* Sr2HfAsO6 (P2_1/c, No. 14): r2SCAN meta-GGA average nearest-neighbor distance at the 6-coordinate As site 1.992 Å
* AsSbSTe2 (Cm, No. 8): DFT (PBEsol) average nearest-neighbor distance at the 6-coordinate As site 2.939 Å
* Sr2AuAsO6 (C2/m, No. 12): r2SCAN meta-GGA average nearest-neighbor distance at the 6-coordinate As site 1.861 Å